Computed values

bare Ru(0001), reaction Hf(NMe2)4 → C8H23HfN4* + H* (by C-H scission; Hf(NMe2)4 = tetrakis(dimethylamido)hafnium) at a full inhibitor layer of butanal (bound by butanal → C4H7O* + ½ H2; 3.8 per nm²), less one molecule per cell,, 1.57 nm² cell by r²SCAN+rVV10 → interatomic distance between the reacting carbon and hydrogen atoms at the transition state 1.61 angstrom, interatomic distance between the reacting hydrogen and ruthenium atoms at the transition state 1.70 angstrom, interatomic distance between the reacting carbon and ruthenium atoms at the transition state 2.35 angstrom